DFT results

tetragonal Cr4Mo2NbZrC4 (space group I4mm, #107) (at 2.5 GPa) was studied in HSE06, where its calculated bandgap energy equals 0.00 eV.
Within PBEsol, rhombohedral Al2Au2Zn2Sr (space group R-3m, #166) is found to have a calculated bandgap energy of 0.00 eV.
Within HSEsol, CdAl4As2P2S (space group Pm) is found to have a calculated bandgap energy of 2.04 eV.
orthorhombic PdCo3 (space group Pmmn, #59) was studied in HSE06, where its calculated bandgap energy equals 0.00 eV.
Within HSE06, orthorhombic AlCuSe2 (space group Fdd2, #43) is found to have a calculated bandgap energy of 2.30 eV. In experiments on AlCuSe2 (chalcopyrite, I-42d), the band gap is 2.67 eV (298 K).
VSe5 (space group Cmcm) (spins ferromagnetic) was studied in r2SCAN+D3(BJ), where its calculated bandgap energy equals 0.00 eV.
Within r2SCAN, orthorhombic Ga2ZnCu (space group Cmcm, #63) (-2% biaxial strain in the (010) plane) is found to have a calculated bandgap energy of 0.00 eV.
Within HSE06, trigonal HfFr2F6 (space group P-3m1, #164) is found to have a calculated bandgap energy of 8.87 eV.
Nb5Si3 (space group I4/mcm) (at 8 GPa) was studied in r2SCAN+D3(BJ)-ATM, where its calculated bandgap energy equals 0.00 eV. In experiments on Nb5Si3 (I4/mcm) at ambient pressure, the band gap is 0 eV (metallic, no gap).
Within SCAN+rVV10, trigonal AlInPSb (space group P3m1, #156) is found to have a calculated bandgap energy of 0.00 eV.
Within rev-vdW-DF2, triclinic C3H5NTe2 (space group P-1, #2) is found to have a calculated bandgap energy of 1.83 eV.
Within PBEsol, orthorhombic SnPb2O4 (space group Pnma, #62) is found to have a calculated bandgap energy of 2.03 eV.